Computed values

* elementary step *Al(CH3)3 + *RuCl2(CO)3 → *Al(CH3)3Cl + *RuCl(CO)3 on the Ru(0001) surface: r²SCAN+rVV10//rev-vdW-DF2 (remark: this method puts whole depositions too far uphill; a bond is so stretched that an adsorbate may be little more than its pieces) reaction energy (each species adsorbed separately) -1.22 eV
* the reaction Mo(CH3)* → Mo* + CH3* on Mo(321): optB88-vdW//rev-vdW-DF2 (remark: this method puts whole depositions too far uphill) reaction energy (each species adsorbed separately) -0.19 eV